Computed values

H_i in the interfacial region of Si2N2O on Si(001), 5.6 Å into Si, measured from interface 1, 2 Si bonds (q = +1), 1 Si bonds (q = -1)
functional: HISS
remark: one site in one model; a metastable level in HSE06; its depth differs with its charge; the same calculation in HSE06 missed its lab check
transition level above valence band of Si (0/-1): 0.97 eV